DFT results

[DFT (PBEsol)] (110) TiNi4 surface in I4/m, tetragonal, 11.9 Å film: density of states within about 0.2 eV of the Fermi level = 1.186 states/eV per atom
[r2SCAN meta-GGA] (100) Ta2NbGa2 surface in P4/mbm, tetragonal, 10.3 Å film: density of states within about 0.2 eV of the Fermi level = 0.648 states/eV per atom
[r2SCAN meta-GGA] (11-20) ordered YTe0.5S0.5 surface in P6_3/mmc, hexagonal, 8.0 Å film: density of states within about 0.2 eV of the Fermi level = 0.638 states/eV per atom
[DFT (PBEsol)] (001) Y2AgSe surface in Cmcm, orthorhombic, 8.3 Å film: density of states within about 0.2 eV of the Fermi level = 0.734 states/eV per atom
[r2SCAN meta-GGA] NiAu2In, (100) surface slab, about 8 Å thick ({110} on the underlying tetragonal axes), with Al for the outermost In (remark: doubtful): density of states within about 0.2 eV of the Fermi level = 0.424 states/eV per atom
[r2SCAN meta-GGA] (110) Co4Ni surface in I4/m, tetragonal, 3.9 Å film: density of states within about 0.2 eV of the Fermi level = 0.788 states/eV per atom, spin polarisation near the Fermi level = -66.27 %, largest spin moment on one atom = 2.091 μB
[HSE06 hybrid DFT] Ta4Cr, (100) surface slab, about 7 Å thick ({210} on the underlying cubic axes): density of states within about 0.2 eV of the Fermi level = 0.784 states/eV per atom
[HSE06 hybrid DFT] La3Ru2Cu4 in C2/m, (010) surface, 4.2 Å film: density of states within about 0.2 eV of the Fermi level = 0.580 states/eV per atom
[HSE06 hybrid DFT] HfCo6Zn5, (010) surface slab, about 12 Å thick ({110} on the underlying cubic axes), with Li for the outermost Zn: density of states within about 0.2 eV of the Fermi level = 0.258 states/eV per atom, spin polarisation near the Fermi level = 20.83 %, largest spin moment on one atom = 1.903 μB
[HSEsol] Hf5CuZn4 in P4/mmm: density of states within about 0.2 eV of the Fermi level = 0.514 states/eV per atom
[r2SCAN meta-GGA] (110) Ta2WMn surface in P4/mmm, tetragonal, 6.6 Å film: density of states within about 0.2 eV of the Fermi level = 0.925 states/eV per atom, spin polarisation near the Fermi level = -27.72 %, largest spin moment on one atom = 3.349 μB
[r2SCAN meta-GGA] (110) FeGeO3 clinopyroxene surface in C2/c, monoclinic, 13.0 Å film: density of states within about 0.2 eV of the Fermi level = 0.115 states/eV per atom, spin polarisation near the Fermi level = -91.99 %, largest spin moment on one atom = 3.601 μB
[DFT (PBEsol)] (100) Rb2RuCl5Br surface in I4mm, tetragonal, 7.0 Å film: density of states within about 0.2 eV of the Fermi level = 0.706 states/eV per atom, spin polarisation near the Fermi level = -99.99 %, largest spin moment on one atom = 1.296 μB
[r2SCAN meta-GGA] Pd3Cu in P63/mmc, (0001) surface, 4.4 Å film (remark: doubtful): density of states within about 0.2 eV of the Fermi level = 1.220 states/eV per atom
[HSE06 hybrid DFT] TaMn4Al3 in P4/mmm, tetragonal: density of states within about 0.2 eV of the Fermi level = 0.329 states/eV per atom, spin polarisation near the Fermi level = -15.57 %, largest spin moment on one atom = 3.842 μB
[r²SCAN+SOC] CrPd4 in I4/m, (001) surface, 3.9 Å film (remark: not the ground state): density of states within about 0.2 eV of the Fermi level = 1.249 states/eV per atom, largest spin moment on one atom = 3.684 μB, largest orbital moment on one atom, in size = 0.047 μB
[DFT (PBEsol)] Hf3NbN4 in R-3m, (11-20) surface, 7.9 Å film: density of states within about 0.2 eV of the Fermi level = 0.520 states/eV per atom
[r²SCAN+SOC] Ta2Mo5 in R-3m, (10-11) surface, 3.8 Å film: density of states within about 0.2 eV of the Fermi level = 1.204 states/eV per atom
[r2SCAN meta-GGA] (10-10) Ca3Mg3In2Ga surface in P-62m, hexagonal, 20.6 Å film (remark: doubtful): density of states within about 0.2 eV of the Fermi level = 0.541 states/eV per atom
[DFT (PBEsol)] Pt3Cu4 in R3m: density of states within about 0.2 eV of the Fermi level = 0.501 states/eV per atom
[DFT (PBEsol)] Sr2CaAg6 in P6/mmm, hexagonal: density of states within about 0.2 eV of the Fermi level = 0.362 states/eV per atom
[rev-vdW-DF2] IrSi in P21/c, (010) surface, 20.5 Å film: density of states within about 0.2 eV of the Fermi level = 0.202 states/eV per atom
[DFT (PBEsol)] MgNi2H3 in Cmce, (110) surface, 6.0 Å film: density of states within about 0.2 eV of the Fermi level = 0.293 states/eV per atom
[DFT-LDA] Hf2NiGe2 in C2/m: density of states within about 0.2 eV of the Fermi level = 0.507 states/eV per atom
[v2-sregTM] Hf4Fe, (100) surface slab, about 12 Å thick: density of states within about 0.2 eV of the Fermi level = 1.022 states/eV per atom, spin polarisation near the Fermi level = 4.46 %, largest spin moment on one atom = 0.582 μB
[HSE06 hybrid DFT] TiMo8 in I4/mmm, tetragonal: density of states within about 0.2 eV of the Fermi level = 0.382 states/eV per atom
[MS0] MgCoB in P4/nmm, (101) surface, 11.9 Å film: density of states within about 0.2 eV of the Fermi level = 0.364 states/eV per atom
[r2SCAN meta-GGA] (100) Ti2IrSi2 surface in P4/mbm, tetragonal, 6.1 Å film: density of states within about 0.2 eV of the Fermi level = 0.681 states/eV per atom
[HSE06 hybrid DFT] Ag2CuSnTe4 in I-42m, (100) surface, 15.3 Å film: density of states within about 0.2 eV of the Fermi level = 0.293 states/eV per atom
[r²SCAN+SOC] TaCu2Al in P4/mmm, (110) surface, 10.1 Å film: density of states within about 0.2 eV of the Fermi level = 0.556 states/eV per atom
[HSE06 hybrid DFT] (101) Ru2IrSi3 surface in P4/mmm, tetragonal, 11.2 Å film: density of states within about 0.2 eV of the Fermi level = 0.157 states/eV per atom
[DFT (PBEsol)] (001) WIr2Al8 surface in Immm, orthorhombic, 16.5 Å film: density of states within about 0.2 eV of the Fermi level = 0.371 states/eV per atom